At the B3LYP-D4/C-PCM level, Ge–Si oxidation by HO2⁻(aq) in SiGe modeled as the GeH2(SiH3)-SiH3 cluster (1 further explicit water, etchant at 1 mol/L, multistep oxidation) (remark: this method missed its lab check; with so few waters the separated reactants lie too high, so the etchant seems too reactive; ωB97M-V's barriers for Ge and SiGe are far above those from measured etch rates) shows a rise in G at 25 °C evaluated between the same two points as the ωB97M-V barrier of 20.0 kJ mol⁻¹. At the ωB97X-D3(BJ) level, the gas-phase oxidative addition IrCp(CO) + H2O → IrHCp(OH)(CO) shows a ΔS‡ (298 K, 1 bar, singlet path, vs. separated reactants) of -163.5 J/(mol K) and a ΔE_ZPE (singlet TS minus separated reactants) of 0.0 kJ mol⁻¹. According to r²SCAN-D4/SMD//B3LYP-D4, hydrolytic cleavage of the indium–oxygen bond of the In2O3 model compound In(OH)2(H2O)-OIn(OH)2(H2O) by H2O in an aqueous medium (hydrolysis in pure H₂O, 3 explicit waters in addition to the reactants) (remark: this method missed its lab check; the metal has fewer neighbors than in many solids, so may react far more easily than its film; the metal may hold too few waters; ωB97M-V's barriers on metals are below measured ones; forms with a further bridge, which can be much lower, were left out) has a ΔG‡ at 25 °C (maximum rise in G from the reactants or any prior minimum) of 37.9 kJ mol⁻¹ and a decadic logarithm of the Eyring–Polanyi rate per bond in s⁻¹ at 25 °C in neat water of 6.1. According to HSE06 on r²SCAN geometries, an In atom (bonded to 6 O at 2.15 to 2.28 Å) in amorphous phase of In-Ga-Zn-O with 5:1:3 cation stoichiometry (defect-free quenched configuration #3) (remark: such values missed their lab check, which had only other elements; a learned potential made the glass; the sign means little, as η is near 1) has a ¹¹⁵In NMR quadrupolar coupling parameter C_Q of -63 MHz. According to r²SCAN+rVV10, SiH4/Cl/Si0.5Ge0.5(100)-(2×1) with 1 ML Cl, i.e. one Cl per surface dimer atom (not dissociated, surface concentration 0.82E14 cm-2) (remark: one random arrangement of the alloy) has a Bader charge on the adsorbate (net, positive for electron loss) of 0.01 e and a shift in the local vacuum level above the surface upon adsorption of 0.01 eV. According to r²SCAN+rVV10, H-passivated Si(110) slab, one H per top Si atom, with 3.2 HF per square nanometre adsorbed on it (simulation cell with a 1.25 nm² cross-section parallel to the surface) (remark: a rebuilt layer, which a real surface needn't reach; from a provisional projection) has a F-Si ICOHP (avg.), added F attached to 1 Si of -8.48 eV and an average F–Si ICOBI of added F atoms coordinated to 1 Si of 0.67. At the r²SCAN ΔSCF level, an O atom (neighbours Ga at 1.86 Å (which has 4 O), Ga at 1.90 Å (5 O), In at 2.14 Å (6 O)) in amorphous phase of In-Ga-Zn-O with 2:2:1 cation stoichiometry (defect-free quenched configuration #6) (remark: not checked against measurements; a learned potential made the glass) shows a XPS chemical shift ΔE_b of the O 1s level relative to its mean in the defect-free film of 0.16 eV. At the r²SCAN+rVV10//rev-vdW-DF2 level, the dissociation of adsorbed HCOOH into adsorbed COOH and H on F-precovered Mo(110) (7.1 F atoms per nm²) (1.12 nm² of surface per periodic cell) (remark: not checked against measurements; the layer rearranges into a higher form than its reference, and a lower one may exist) shows a reaction energy with each species adsorbed separately of -0.08 eV. At the optB88-vdW//rev-vdW-DF2 level, CH2OH* on PhEt-covered Ru(0001) (1.3 PhEt nm⁻²) (1.59 nm² cell, PhEt: ethylbenzene) (remark: the same calculation in rev-vdW-DF2 missed its lab check on clean surfaces; the clean surface's cell may differ in width) shows an adsorption energy relative to that on the clean surface (positive = destabilized) of 0.06 eV. According to HSE06 on r²SCAN geometries, an In atom (bonded to 5 O; to 6 O without the defect; 2.35 Å from the defect) at an O vacancy holding one H (charge +1; as H on metal; the missing O was bonded to 2 In and 1 Zn; nearest metals Zn at 1.9 Å, In at 2.1 Å, In at 2.3 Å, Ga at 3.2 Å and Ga at 3.3 Å) in melt-quenched amorphous InGaZnO4 (quench rate 270 K/ps) (remark: such values missed their lab check, which had only other elements; a learned potential made the glass) has a ¹¹⁵In NMR quadrupolar coupling parameter C_Q of 233 MHz. At the HSE06 ΔSCF level, an Al atom (bonded to 4 O at 1.81 to 2.05 Å and 1 N at 1.90 Å; bonded to the added N; 2.1 Å into the amorphous Al2O3 from the interface) at an O vacancy with added NH (charge 0; at the interface) in a stack of amorphous Al2O3 on an amorphous InGaZn4O7 substrate (remark: atoms' shifts narrowly missed their lab check; one small model of the interface; includes a wider rearrangement of the stack; atoms move off their sites; the frozen core made Al's shifts 12% off in test molecules) shows an E_B(Al 2p, with defect) − E_B(Al 2p, same atom without defect) of -0.43 eV. According to r²SCAN-D4//ωB97X-D3(BJ) (ωB97X-V for some structures), the gas-phase reaction MoOF4 + cyclo[NHSiH2NHSiH2] → Mo(cyclo[NSiH2NHSiH2])(OH)F4 (second reactant: a molecular model of a silazane ring of two Si; surface modeled: silicon nitride) (remark: not checked against measurements; a structure keeps a stray imaginary mode) has an enthalpy change of the reaction at 298 K of 19.9 kJ mol⁻¹. At the LAK on r²SCAN geometries level, the metal atom (of those within 4 Å) whose 1s level changes most at interstitial H (charge +1) in amorphous In-Zn oxide (In:Zn = 1:1) (remark: such values missed their lab check, which had only other elements; a learned potential made the glass; most sites include a lasting rearrangement of the glass) shows a 8-site mean of the magnitude of C_Q = eQV_zz/h for In-115 where the atom in question is In of 171 MHz, a min. absolute ¹¹⁵In QCC (C_Q, 8 In sites) of 56 MHz, a highest absolute value of C_Q(¹¹⁵In) across 8 sites occupied by indium of 318 MHz, a 1σ spread in the magnitude of C_Q(¹¹⁵In) across 8 In sites of 87 MHz, an absolute value of C_Q(¹¹⁵In), averaged over the 4 sites with 5-fold oxygen coordination of 236 MHz and an absolute value of C_Q(¹¹⁵In), averaged over the 4 sites with 6-fold oxygen coordination of 105 MHz. At the DFT (r2SCAN) level, substitutional Mn on the Al site at the Σ5(310)[001] symmetric tilt grain boundary of CsCl-type RuAl (solute coverage 1.18 atoms/nm²) shows a smallest distance between an manganese atom and any aluminum atom of 2.52 angstrom, a smallest distance between an manganese atom and any ruthenium atom of 2.55 angstrom, a Q_Bader of solute Mn of 0.51 e, a segregation-induced normal expansion of the grain boundary, relative to the undecorated boundary of 0.00 angstrom and a magnetic moment of the Mn impurity of 3.67 Bohr magnetons. At the r²SCAN+rVV10 level, TiCl4 on H-terminated Ge(111), all top-layer Ge dangling bonds capped by H (not dissociated, surface concentration 0.80E14 cm-2) (remark: not checked against measurements; the gap nearly closes, so it's sensitive to the cell and method) shows an E_ads (negative for stable adsorption) of -0.31 eV. At the PBE0-D3(BJ)//ωB97X-D3(BJ) level, gaseous InO⁺ (triplet, in loosely held pieces, cation of: indium monoxide) (remark: the singlet is spin-contaminated, so the true gap is probably about twice this) shows an electronic energy difference (singlet minus triplet) of 0.46 eV. According to ωB97M-V without VV10//ωB97X-D3(BJ), gaseous Ga(OiPr) (name: isopropoxogallium) (remark: not checked against measurements) has a mean static electronic polarizability ⟨α⟩ of 11.3 Å³. According to B3LYP-D4/C-PCM with 12 explicit outer waters, aqueous [Sb(C4H3O6)(OH)(H2O)]⁻ (seesaw, singlet, ligand bound by 1 alcohol O and 1 carboxyl O, protonated at alcohol O; ligand, in any protonation state: L-tartrate) has a mean bond length from Sb to the ligand's alcohol O of 2.021 Å, a mean coordination bond length ⟨Sb–O(carboxyl)⟩ of 2.206 angstrom, a Sb–O(H) bond length (avg.) of 2.010 angstrom, a mean Sb–O(aqua) distance of 2.388 angstrom, a number of hydrogen bonds donated to outer-sphere water molecules of 1 and a n_HB accepted from outer-shell waters of 8. At the r²SCAN+rVV10 level, the reaction [C2H4S2]H* + MoCl5 → [C2H4S2]MoCl4* + HCl at a full inhibitor layer of 1,2-ethanedithiol (bound by ethanedithiol + NH2* → C2H5S2* + NH3; 3.4 per nm²), less one molecule per cell, on a-Si3N4 with 4.3 NH2/nm² and 4.3 NH/nm² (cell footprint 1.16 nm²) (remark: not checked against measurements; its edge-sharing tetrahedra may be unusually reactive; one patch of a glass that a learned potential made; the reference layer relaxed to a lower form; the slab has a lower form) shows a TS energy relative to separated reactants of -0.59 eV, an activation barrier from the adsorbed state of 0.74 eV, an adsorbed-product state energy with respect to the isolated reactants of -1.04 eV and a ΔE_rxn (separated reactants → separated products) of -0.79 eV. According to r²SCAN molecular dynamics, a recoiling N atom in AlN (P63mc) (wurtzite structure, bonded to 4 Al, 192-atom cell at 0 K, kicked along [-0.79 -0.21 1 -0.34], 40° from pointing at a bonded neighbour, on a line that passes 1.2 Å from the Al atom 1.5 Å ahead) (remark: not checked against measurements; from the kinematics of one head-on collision with a free atom) has a minimum xenon ion kinetic energy to reach the recoil threshold for any stable defect of 81.5 eV and an E_min of electrons to transfer E_d (any surviving defect) of 157 keV. At the r²SCAN + a Boltzmann size-effect model level, Mg2Cu (Fddd) ((001) top surface, current along [110], single crystal with fully diffuse surfaces, with a the shortest axis and c the longest) (remark: not checked against measurements; its bulk resistivity comes from a calculation that missed its lab check) shows a ρ_film (5 nm, 295 K) of 18.1 uOhm cm, a ρ_film (10 nm, 295 K) of 12.7 uOhm cm and a ρ_film (20 nm, 295 K) of 9.57 uOhm cm. According to HSE06 + Boltzmann transport with a constant mean free path, Ir3Ge7 (Im-3m) (relaxed using the r2SCAN functional) (remark: not checked against measurements; its Fermi surface is small, so slight doping could change this greatly) has a transverse ordinary magnetoresistance Δρ/ρ_0 (three-axis mean, B × mean free path = 100 T·nm) of 5.6 %, a transverse ordinary magnetoresistance Δρ/ρ_0 (three-axis mean, B × mean free path = 1000 T·nm) of 310 %, a longitudinal orbital MR ratio [ρ(B) − ρ(0)]/ρ(0) at Bℓ = 100 T nm, three-axis mean of 0.71 % and a longitudinal orbital MR ratio [ρ(B) − ρ(0)]/ρ(0) at Bℓ = 1000 T nm, three-axis mean of 2.1 %. At the HSE06 on r²SCAN geometries level, an O atom (bonded to 3 In and 1 Ga; 2.97 Å from the defect) at interstitial H (charge -1; as H on metal; nearest metals Ga at 1.9 Å, In at 2.0 Å, Zn at 2.5 Å, In at 3.0 Å and In at 3.1 Å) in amorphous phase of In-Ga-Zn-O with 2:1:1 cation stoichiometry (remark: such values missed their lab check; a learned potential made the glass; usually not the lowest form at this charge) shows a ¹⁷O QCC (C_Q) of 3.51 MHz. At the PBE0-D3(BJ)//ωB97X-D3(BJ) level, gaseous Mn(CO)3⁻ (triplet, anion of: tricarbonylmanganese) (remark: a ground state's spin is unsure) shows an electronic energy of the quintet relative to the triplet of 0.09 eV.